DFT results

the reaction 1/2 [IrCl3]2(g) + 1/2 (CH3)2NNH2(g) → Ir(s) + HCN(g) + 3 HCl(g)
functional: rev-vdW-DF2
remark: this method missed its lab check, putting depositions too far uphill
reaction energy (electronic): -0.39 eV
reaction Gibbs energy at 200 °C with all gaseous species at partial pressures of 1 bar: -2.78 eV
reaction Gibbs energy at 300 °C with all gaseous species at partial pressures of 1 bar: -3.20 eV
reaction Gibbs energy at 400 °C with all gaseous species at partial pressures of 1 bar: -3.62 eV

the gas-phase reaction SnCl3(OtBu) → SnCl3(OH) + Me2C=CH2
functional: CCSD(T)//PBE0-D3(BJ)
remark: not checked against measurements
enthalpy of activation, ΔH‡, at T = 298 K for one step: 218.8 kJ/mol

CCHCCHC(ads) → CCHC(ads) + CHC(ads) on Ru(0001)
functional: harmonic transition-state theory on r²SCAN+rVV10//rev-vdW-DF2
remark: the same calculation in rev-vdW-DF2 missed its lab check on barriers
log10 of the forward rate constant in s⁻¹ at 200 °C: 1.4
log10 of the forward rate constant in s⁻¹ at 300 °C: 3.6
log10 of the forward rate constant in s⁻¹ at 400 °C: 5.1
common logarithm of the rate constant of the back reaction in s⁻¹ per site, at 300 °C and unit coverages: 2.9

bare W(110), C atom (in C4H10AlO; bonded to 3 H and C; one of 2 alike) of reacted AlMe2(OiPr) (split into C4H10AlO (on W) and CH3 (on W)), coverage 0.88 per nm²
functional: PBEsol ΔSCF on r²SCAN+rVV10 geometries
remark: not checked against measurements; other products may be lower
core-level C 1s binding-energy shift (relative to C bonded to 3 H and C in gaseous AlMe2(OiPr), after adding the adsorbate-free surface's work function): -0.66 eV

a free-standing (011) film of 8 cation layers cut from monoclinic (P21/c) HfO2, with 1 × (O replaced by NH) on each face per 37 Å² cell
functional: r²SCAN+rVV10
remark: the same calculation in HSE06 missed its lab check; sensitive to the arrangement of H; the k-mesh can miss a band edge
ionisation energy from the bulk band edge (mean of both faces): 6.41 eV

CH3CH(CH)OH(ads) on Rh(111)
functional: rev-vdW-DF2
remark: some starts fell apart, so it may be short-lived
net Bader charge of the adsorbate: -0.18 e
work function change upon adsorption at one adsorbate per 1.01 nm²: -0.79 eV
maximum harmonic vibrational wavenumber of the adsorbate: 3474 cm⁻¹

F interstitial in amorphous In-Zn-O (In:Zn = 1:3), at a site where it rests at charge -1 as a fluoride ion, with F bonded to In at 2.27 Å, Zn at 2.31 Å, Zn at 2.34 Å, In at 2.39 Å, Fermi level at the conduction band minimum, against ½F2
functional: HSE06 (relaxed in HSE06)
remark: a learned potential made the glass; not checked against measurements; one site in one model
E^f (q = -1): -2.58 eV

InGaZnO4 in the amorphous phase, O atom (of a hydroxyl; neighbours Zn at 1.95 Å (which has 4 O), Zn at 2.17 Å (4 O), In at 2.27 Å (6 O); H at 0.972 Å; 0.97 Å from the defect) at interstitial H (charge -1; as a hydroxyl; nearest metals Zn at 2.3 Å, In at 2.4 Å, Zn at 2.4 Å, Zn at 2.5 Å and Zn at 2.8 Å)
functional: r²SCAN ΔSCF
remark: a learned potential made the glass; it may ionize in a larger cell; metals trap two of the electrons, and in HSE06 such forms are almost never as stable as charge +1; includes a lasting rearrangement of the glass; without the cell's charged background, about 0.2 eV higher per unit of positive charge
O 1s XPS binding energy shift vs. the mean over O atoms in the defect-free film: 1.67 eV

first intermediate in the aqueous cleavage of the Si-O bond of SiF3-OGe(OH)3 (a cluster model of SiGe's oxide) by H3PO4, 3 further explicit waters, etchant at 1 mol/L, associative path; at this point: adduct
functional: B3LYP-D4/C-PCM
Si–O(leaving group) distance: 1.651 angstrom

amorphous SiO2 bearing 4.1 silicon-bound CH3 groups per square nanometer, C atom (in C6H10; bonded to 2 C, and to C of the surface) of reacted 3-hexyne (turned into C7H13 (with CH3 from the slab, on Si)), coverage 0.69 per nm²
functional: r²SCAN ΔSCF on r²SCAN+rVV10 geometries
remark: not checked against measurements; one small patch, and a learned potential made the glass; other products may be lower
core-level C 1s binding-energy shift (relative to C bonded to 2 C in gaseous hexyne): -0.31 eV
initial-state part of the C 1s shift (relative to C bonded to 2 C in gaseous hexyne): 0.92 eV
final-state (screening) part of the C 1s shift (relative to C bonded to 2 C in gaseous hexyne): -1.23 eV

the Σ85 (760)[001] symmetric tilt grain boundary in fcc Cu
functional: DFT-PBEsol
remark: the same calculation in r2SCAN missed its lab check; a lower structure may exist; may depend on the cell's size
γGB: 0.486 J m-2

anatase-structured TiO2, (001) film clamped to the lattice of LaNiO3, space group I41/amd
functional: r²SCAN+rVV10
remark: not checked against measurements
O contribution to the valence band maximum: 0.97
Ti contribution to the conduction band minimum: 0.98

Cl_i in a-In-Ga-Zn-O (In:Ga:Zn = 1:3:6), at a site where it rests at charge -1 as a chloride ion, with Cl bonded to Zn at 2.28 Å, Zn at 2.34 Å, Fermi level at the conduction band minimum, against ½Cl2
functional: DD-PBE0
remark: a learned potential made the glass; not checked against measurements; one site in one model
E^f (q = -1): -1.39 eV

N2H4* on Cl-precovered Mo(110), 5.3 Cl nm⁻², 1.12 nm² cell
functional: RPBE//rev-vdW-DF2
remark: the same calculation in rev-vdW-DF2 missed its lab check on clean surfaces
binding energy to the surface (negative if bound): -0.38 eV
adsorption energy difference from the bare surface (positive if weaker): 0.53 eV

gaseous HfCl(OMe)2⁺, singlet, cation of: chlorodimethoxohafnium
functional: ωB97X-D3(BJ)
zero-point vibrational energy: 2.328 eV

amorphous In-Ga-Zn oxide (In:Ga:Zn = 5:1:3), O atom (bonded to 2 In and 1 Ga; to 2 In, 1 Ga and 1 Zn without the defect; 2.41 Å from the defect) at interstitial H (charge -1; as H on metal; nearest metals In at 1.8 Å, Zn at 1.9 Å, In at 2.3 Å, Ga at 2.5 Å and Zn at 3.4 Å)
functional: HSE06 on r²SCAN geometries
remark: such values missed their lab check; a learned potential made the glass; usually not the lowest form at this charge
¹⁷O quadrupolar coupling constant C_Q: 4.71 MHz

tetragonal BaTiO3 (P4mm, no. 99), Ni substituting for Ba
functional: r²SCAN with HSE06 band edges
remark: the perfect host is probably unstable at 0 K; less sure for a partly filled d or f shell; the host's gap is unsure; this method missed its lab check
donor level (0/+1) above Ev: 1.56 eV
donor ionization energy (0/+1): 1.74 eV
acceptor ionization energy (-1/0): 2.93 eV
acceptor level (-1/0) below Ec: 0.38 eV

gas-phase dissociation AlMe2(NHMe) → AlMe2 + NHMe
functional: ωB97M-V//ωB97X-D3(BJ)
remark: not checked against measurements
BDE(0 K): 4.42 eV

parkerite-type Pd3Bi2Se2, r2SCAN structure, axes c < b < a
functional: r²SCAN + Boltzmann transport with a constant mean free path
remark: this method missed its lab check; the mean Hall coefficient's sign depends on the scattering that is assumed; the bands' parts of the mean Hall coefficient nearly cancel, so unequal scattering could change even its sign
orientation-averaged normal Hall coefficient at 295 K (low field, negative for n-type conduction): -0.193 ×10⁻¹⁰ m³/C

fluorinated (10-10) facet of wurtzite-phase ZnO carrying 11.9 F per square nanometre, reaction Zn(Me2amd)2* → Zn vacancy + Zn(Me2amd)2(g) (Me2amd = N,N'-dimethylacetamidinate) at a top Zn atom (originally bonded to 4 F and 1 O), 1.34 nm² cell
functional: r²SCAN+rVV10
remark: not checked against measurements; the surface is metastable, as it has a lower form
desorption energy (E_des) of the etch product: 3.72 eV

SiH3(NMe2) adsorbed on bare rutile SnO2(110), coverage 0.78 per nm², reacted: split into SiC2H8N (on O) and H (on O), 1 Si-H bond opened
functional: r²SCAN+rVV10
remark: not checked against measurements; electrons probably enter the slab's conduction band, so it's sensitive to the cell and method; depends on the slab's thickness; other products may be lower
reactive adsorption energy relative to the gas-phase molecule (negative = exothermic): -3.56 eV

interstitial O2 in an amorphous In–Ga–Zn oxide with atomic ratio In:Ga:Zn = 4:1:1, Fermi level at the conduction band minimum, against O2 gas
functional: DD-PBE0
remark: a learned potential made the glass; not checked against measurements, and a related check on crystals missed; without dispersion
standard deviation of the formation energy across sites adjacent to voids in charge state 0: 0.31 eV
standard deviation of the formation energy across sites adjacent to voids in charge state -1: 0.35 eV
standard deviation of the formation energy across sites adjacent to voids in charge state -2: 0.30 eV

Pca2₁ HfO2 with Gd on 6.25% and Ta on 6.25% of the cation sites, stress-free, one quasi-random Hf28Gd2Ta2O64 cell, uniform polarization reversal through the tetragonal structure
functional: DFT (LDA)
remark: the same calculation in r2SCAN+rVV10 missed its lab check; real films switch at far lower fields
intrinsic switching field from the maximum slope of the energy path, forward: 15.5 MV/cm
intrinsic coercive field from the maximum slope of the switching path, backward: 16.2 MV/cm

a 5-atom Ta cluster on bare θ-TaN(0001), ending in Ta, unreacted with the surface
functional: RPBE
remark: the same calculation in r2SCAN+rVV10 missed its lab check
energy of the heaped or upright form less the flat-lying form: 1.13 eV

Ga2O3 in the amorphous phase, Ga atom (bonded to 6 O; to 5 O without the defect; 3.87 Å from the defect) at an O vacancy holding one H (charge +1; as H on metal; the missing O was bonded to 3 Ga; nearest metals Ga at 1.7 Å, Ga at 2.0 Å, Ga at 2.0 Å, Ga at 2.9 Å and Ga at 3.1 Å)
functional: LAK on r²SCAN geometries
remark: such values missed their lab check; a learned potential made the glass
⁷¹Ga quadrupole coupling C_Q (eQV_zz/h): 26.9 MHz

the reaction CHC* → CH* + C* on Co/Si-terminated CoSi(100) precovered with 12.8 Si per nm², 1.17 nm² cell
functional: rev-vdW-DF2
remark: this method missed its lab check on clean surfaces' barriers; the surface itself rearranges; the barrier may be too high, as the path starts above the reactants' lowest state; the products may have a lower form, or attract
reverse barrier referenced to the products adsorbed separately: 0.78 eV

Nb–N bond scission in NbO(OH)2-NHNbO(OH)2 (oxidized Nb nitride surface cluster) by aqueous HF in the presence of H3O⁺, 3 further explicit waters, etchant at 1 mol/L, its parts already together, a path on which the metal first binds the new group
functional: ωB97M-V/SMD//B3LYP-D4
remark: this method missed its lab check; includes the metal's uptake of water; the metal may hold too few waters; forms with a further bridge, which can be much lower, were left out
relative Gibbs energy of the pre-reactive complex (25 °C, separated reactants as zero): -66.4 kJ/mol
ΔG at 25 °C from the separated reactants to the first transition state (Nb–F bond formation with hydrogen transfer): -62.7 kJ/mol
G(intermediate) − G(separated reactants) at 25 °C (bond intact, new non-aqua ligand on the metal): -123.4 kJ/mol
free energy of the second transition state (Nb–N bond breaking) relative to the isolated reactants at 25 °C: -77.2 kJ/mol
Gibbs free energy change from the separated reactants to the product complex at 25 °C: -180.6 kJ/mol

SnO2 (P42/mnm) with W on 3.12% of the Sn sites (8.6×10²⁰ cm⁻³), periodic array of neutral dopants, at the undoped r2SCAN lattice, no spin-orbit coupling
functional: TASK on r²SCAN geometries
remark: the same calculation in HSE06 missed its lab check; dopant states pin the Fermi level, so the carrier count is an estimate
optical band gap widening of the undoped host with the same number of electrons in the rigid-band model: 0.908 eV
Drude effective mass of the dopant-free host with as many conduction electrons, modelled with rigid bands: 0.353 m0
unscreened plasma energy Ep for an equal density of conduction electrons in the frozen band structure of the undoped crystal: 1.43 eV

Si dangling bond (O_3≡Si•) near the nitrided SiO2/Si(110) interface, 6.1 Å into the amorphous SiO2 from interface 1, Fermi level at the VBM of Si, against H2 molecules
functional: DFT-r2SCAN
remark: one site in one model; not checked against measurements
defect formation energy from the H-passivated site, charge state +1: 1.80 eV
defect formation energy from the H-passivated site, charge state 0: 1.88 eV

pair of bare Ru(0001) and, as its reference, amorphous SiO2 with 4.1 OH/nm², initial uptake of (2,4-dimethylpentadienyl)(ethylcyclopentadienyl)ruthenium after the inhibitor acetylacetone (enol) (100 Pa; a layer with a one-molecule gap in each cell wherever it stays), precursor at 10 Pa
functional: transition-state theory on optB88-vdW//r²SCAN+rVV10 (no better than guessing on published processes)
remark: r2SCAN+rVV10 missed its lab check on sticking probabilities; first steps on ideal surfaces, not a film's selectivity; one patch of a glass that a learned potential made; the slab has a lower form; this approach missed its lab check on selectivity; uptake on Ru(0001) may be too high; uptake on SiO2 is rough
log10 of the relative uptake rate on Ru(0001) versus SiO2 at 250 °C: 4.1
log10 of the relative uptake rate on Ru(0001) versus SiO2 at 350 °C: 2.7

Pca2₁ Hf0.5Zr0.5O2 with 6.25% Lu on cation sites, compensated by vacancies on 1.56% of O sites, (111) film at 0% biaxial strain, one quasi-random Hf15Zr15Lu2O63 cell
functional: DFT-PBEsol
remark: not checked against measurements
average clamped static dielectric constant: 23.9
static dielectric constant normal to the film at fixed strain: 23.6
orientationally averaged ε∞: 5.25
static dielectric tensor component ε11 at fixed strain, with 1 along the long axis a: 20.9
clamped static relative permittivity along b: 25.8
static dielectric constant parallel to the polarization axis c at constant strain: 25.0

polar orthorhombic (Pca21) Hf0.5Zr0.5O2 with Y on 6.25% of the cation sites and compensating vacancies on 1.56% of the O sites, (001) film at +1% biaxial strain, one quasi-random Hf15Zr15Y2O63 cell, uniform polarization reversal through the tetragonal structure
functional: r²SCAN+rVV10
remark: the tetragonal structure is no minimum here, so the path may pass by others
saddle-point volume per cation site: 34.35 Å³
theoretical Eg (at the transition state): 4.2 eV